1. gas-phase dissociative ionization e⁻ + AlCl2(OPh) → AlCl(OPh)⁺ + Cl + 2 e⁻: CCSD(T)//ωB97X-D3(BJ) (remark: not checked against measurements) thermochemical threshold at 0 K 12.44 eV
2. clean (0001) surface of β-Si3N4, C atom (bonded to 2 H and 2 C; C-C 1.50 to 1.52 Å) of intact adsorbed Ru(EtCp)2, coverage = 0.67/nm2: HSE06 ΔSCF on r2SCAN+rVV10 geometries (remark: not checked against measurements; the surface is metastable, as it has a lower form; partly dissociated, with a bond stretched by over 18%) core-level C 1s binding-energy shift (relative to C bonded to 2 H and 2 C in gaseous Ru(EtCp)2) 1.15 eV
3. gaseous LaEt2(OH)⁻, doublet, anion of: diethyl(hydroxo)lanthanum: ωB97X-D3(BJ) zero-point vibrational energy (ZPVE) 3.702 eV
4. reaction TaH3Cp2* → TaH3(Cp)* + (Cp)* on N-terminated ε-TaN(10-11): harmonic transition-state theory on optB88-vdW//rev-vdW-DF2 (remark: the same calculation in rev-vdW-DF2 missed its lab check on barriers; it probably has a faster way to split) log10 of the reverse rate coefficient in s⁻¹ per surface site at 300 °C, for unit coverages of the reacting species -7.3, log10 of the reaction probability per gas-surface collision at 300 °C 0.0
5. magnesium oxide in Fm-3m, scandium-boron pair (Sc(Mg)–B(Mg)), charge +2, Cs symmetry, atom: the defect's B, with 3 O and 3 Mg as neighbours: r2SCAN maximum eigenvalue of the atom's 3×3 on-site Hessian block (all other atoms frozen) 41.3 eV/Å², on-site force constant along the intermediate principal axis (all other atoms fixed) 40.8 eV/Å², smallest eigenvalue of the on-site force-constant matrix with all other atoms held fixed 17.3 eV/Å²
6. one Ir adatom at the triangular-microfaceted B step of the Re(0001) surface: RPBE (remark: the same calculation in r2SCAN+rVV10 missed its lab check on barriers) hop barrier on the terrace at the top of the step 0.597 eV, migration barrier along the step bottom, by hopping 0.713 eV, energy barrier for an adatom at the upper step edge to hop down to the lower terrace 0.451 eV, ΔEES for the hopping mechanism, ETS(descent) − ETS(terrace) -0.038 eV, Ea for step descent by exchange (initial state at the upper step edge) 0.565 eV, ΔEES for the exchange mechanism, ETS(descent) − ETS(terrace) 0.076 eV
7. regular In-O bond near the interface of Al2O3-covered In0.5Ga0.5As(001) (cation-terminated), 0.5 Å into the amorphous Al2O3 from interface 1, the upper cation-terminated (001) face of In0.5Ga0.5As against Al2O3, total charge 0, reaction: among the atoms of In-O + HF, a step that breaks In-O and F-H and forms O-H: r2SCAN+rVV10 (remark: one path at one site in one model; a more direct path may be much lower; not checked against measurements) energy of the transition state with respect to the neutral site plus free HF 0.33 eV
8. alpha-quartz GeO2 in P3121, Y on Ge's site, net spin 1 μB at charge 0 and 0 μB at charge -1: HISS (remark: the same atoms are lower as another defect; such values missed their lab check) reorganisation energy λ for q = 0, starting at the q = -1 equilibrium geometry 1.51 eV, reorganisation energy λ for q = -1, starting at the q = 0 equilibrium geometry 2.15 eV